formula, system, method, mean Born effective charge on Gd atoms [e], mean Born effective charge on Hf atoms [e], mean Born effective charge on O atoms [e]
"Pca2₁ HfO2 with 12.5% Gd on cation sites, compensated by vacancies on 3.12% of O sites", "(001) layer biaxially strained by 0%, one Hf28Gd4O62 quasirandom cell, no configurational averaging", r2SCAN+rVV10, 4.00, 5.14, -2.58